Calculated properties

When the (112) surface of Hf2PdN (P4/nmm) is calculated with r2SCAN, the surface energy is 1.90 J/m².
We ran r²SCAN+rVV10 on a NaBiTe<sub>2</sub>(10-14) slab (R-3m) and found that its surface energy is 0.35 J/m².
When a Mg<sub>2</sub>SeS(11-24) slab (P-6m2) is calculated with r²SCAN+rVV10, the surface energy is 0.80 J/m².
When a Ti<sub>6</sub>Cu<sub>8</sub>O<sub>3</sub>(0001) slab (P-3) is calculated with r2SCAN, the surface energy is 1.36 J/m².
When a Ti<sub>2</sub>TcFe(102) slab (P4/mmm) is calculated with r2SCAN, the surface energy is 2.71 J/m².
We ran r²SCAN+rVV10 on a ZnIn<sub>2</sub>SiP<sub>4</sub>(210) slab (Pc) and found that its surface energy is 0.86 J/m².
When a C15 CeOs<sub>2</sub>(100) slab is calculated with r2SCAN, the surface energy is 2.12 J/m².
When the (01-1) surface of Y8AgIn7O24 (P-1) is calculated with r2SCAN, the surface energy is 1.19 J/m².
We ran r2SCAN on the (11-23) surface of Zr4W3Re5 (R-3m) and found that its surface energy is 3.17 J/m².
We ran r2SCAN on a (310) slab of LaAlO<sub>3</sub> (LAO) (I4/mcm) and found that its surface energy is 1.57 J/m².
We ran r2SCAN on a (100) slab of Mn<sub>2</sub>O<sub>3</sub> (manganese sesquioxide) (Pbcn) and found that its surface energy is 0.85 J/m².
When an Y<sub>6</sub>Pt<sub>7</sub>Ag(3-2-12) slab (R-3) is calculated with r2SCAN, the surface energy is 1.22 J/m².
We ran r²SCAN+D4 on a BiICl<sub>4</sub>(11-1) slab (C2/c) and found that its surface energy is 0.16 J/m².
We ran r2SCAN on the (010) surface of CeMgZr3N6 (P21/m) and found that its surface energy is 1.49 J/m².
We ran r²SCAN+rVV10 on a (331) slab of Cs<sub>2</sub>SiF<sub>6</sub> (cesium fluorosilicate) (Fm-3m) and found that its surface energy is 0.24 J/m².
We ran r2SCAN on a TiNi<sub>2</sub>Cu(110) slab (I4/mmm) (no spin) and found that its surface energy is 2.54 J/m².
When a Rb<sub>31</sub>BaLaTi<sub>7</sub>O<sub>32</sub>(100) slab (P1) is calculated with r2SCAN, the surface energy is 0.41 J/m².
We ran r2SCAN on the (10-11) surface of Tl2(CN2)3 (R-3c) and found that its surface energy is 0.41 J/m².
When a FeCo<sub>2</sub>Zn(311) slab (Fm-3m) is calculated with r2SCAN, the surface energy is 2.19 J/m².
We ran r2SCAN on an orthorhombic perovskite ScVO<sub>3</sub>(121) slab and found that its surface energy is 1.36 J/m².
We ran r2SCAN on a (111) slab of Ca<sub>2</sub>MnO<sub>4</sub> (dicalcium manganate) (Pbam) and found that its surface energy is 0.94 J/m².
We ran r2SCAN on the (12-1) surface of BiRuS (Pc) (remark: may be polar) and found that its surface energy is 0.93 J/m².
When an AgCuAl<sub>2</sub>Te<sub>4</sub>(100) slab (I-4) is calculated with r²SCAN+rVV10, the surface energy is 0.74 J/m².
We ran r²SCAN+rVV10 on a PdAlTe<sub>2</sub>(0001) slab (R-3m) and found that its surface energy is 0.14 J/m².
When an ErMgNi(0001) slab (P-62m) (no spin) is calculated with r2SCAN, the surface energy is 1.19 J/m².
We ran r2SCAN on a Zr<sub>3</sub>WC<sub>4</sub>(10-12) slab (P6<sub>3</sub>/mmc) (remark: perhaps lowered by a distortion) and found that its surface energy is 2.64 J/m².
When a NaOsO<sub>3</sub>(100) slab (P2<sub>1</sub>/m) is calculated with r2SCAN, the surface energy is 0.62 J/m².
We ran r2SCAN on the (11-20) surface of Nb3Te4 (P63/m) and found that its surface energy is 0.59 J/m².
We ran PBEsol on a Sc<sub>3</sub>WRe<sub>5</sub>(01-18) slab (R-3m) and found that its surface energy is 2.94 J/m².
When the (201) surface of Ca2Ge7O16 (P-4b2) is calculated with r2SCAN, the surface energy is 1.07 J/m².
We ran r2SCAN on a RbY<sub>3</sub>F<sub>10</sub>(111) slab (Fm-3m) and found that its surface energy is 0.42 J/m².
We ran r2SCAN on the (321) surface of Th4Ir3 (I-43d) and found that its surface energy is 1.24 J/m².